Computed values

SrAuNi4 [P-6m2] was studied in r2SCAN, where its enthalpy of formation equals -0.08 eV/atom.
orthorhombic strontium gallium tin germanide (Sr<sub>3</sub>Ga<sub>2</sub>SnGe) [#44] was studied in PET-OMat-S (machine-learned potential), where its polycrystalline shear modulus in the Voigt-Reuss-Hill approximation equals 24.05 GPa, its Hill-averaged Young's modulus equals 59.00 GPa, its Hill-averaged Poisson ratio equals 0.227, its polycrystalline longitudinal elastic wave velocity v<sub>l</sub> equals 3.798 km s⁻¹, its transverse wave speed c<sub>T</sub> in a polycrystalline solid equals 2.258 km s⁻¹ and its elastic Debye temperature θ<sub>D</sub> equals 239.9 K.
orthorhombic MnGeSb<sub>2</sub>O<sub>8</sub> [#65] was studied in r2SCAN+rVV10 (remark: not the ground state), where its calculated VBM–CBM gap equals 0.00 eV.
Within rev-vdW-DF2, trigonal VMo<sub>2</sub>S<sub>4</sub>Se<sub>2</sub> [#156] is found to have an average DOS within approximately ±0.2 eV of the Fermi level of 0.200 states/eV per atom, a degree of spin polarisation around E<sub>F</sub> of 7.35 % and a largest local magnetic moment (spin contribution) of 0.727 μB.
orthorhombic tungsten tin sulfide (WSnS<sub>4</sub>) [#59] was studied in r2SCAN-L, where its average DOS within approximately ±0.4 eV of the Fermi level equals 0.329 states/eV per atom.
Within HISS, tetragonal Ga<sub>2</sub>Cu<sub>2</sub>PtCoZr<sub>2</sub> [#115] is found to have a calculated VBM–CBM gap of 0.00 eV.
Within r2SCAN, cubic Ge<sub>7</sub>C [#215] (+0.8% biaxial strain parallel to (111)) is found to have an average DOS within approximately ±0.2 eV of the Fermi level of 0.071 states/eV per atom, an energy relative to the unstrained structure of 1.440 meV per atom and an average in-plane stress (tensile positive) of 1.544 GPa.
Within rMS-RPBEl, hexagonal SrAg<sub>4</sub>Zn intermetallic [#187] (+3% biaxial strain parallel to (0001)) is found to have an average DOS within approximately ±0.2 eV of the Fermi level of 0.418 states/eV per atom, an energy relative to the unstrained structure of 10.34 meV per atom and an average in-plane stress (tensile positive) of 2.492 GPa.
Within PBEsol, orthorhombic BiSb<sub>3</sub>S<sub>3</sub>Te<sub>3</sub> [#44] is found to have an average DOS within approximately ±0.2 eV of the Fermi level of 0.538 states/eV per atom.
triclinic C<sub>14</sub>H<sub>4</sub>Se<sub>12</sub> [#2] (at the lattice parameters of C<sub>14</sub>H<sub>4</sub>S<sub>12</sub>) was studied in GW (G0W0 from r2SCAN), where its calculated VBM–CBM gap equals 1.64 eV.
triclinic C<sub>20</sub>H<sub>17</sub>ClN<sub>2</sub>O<sub>4</sub> [#1] (at 4 GPa) was studied in optB88-vdW (remark: doubtful), where its effective mass of electrons equals 4.53 m_0.
Within HSEsol, orthorhombic scandium silicide (ScSi<sub>2</sub>) [#63] (sheared by +1.5% between the [010] and [100] axes) is found to have a calculated VBM–CBM gap of 0.00 eV.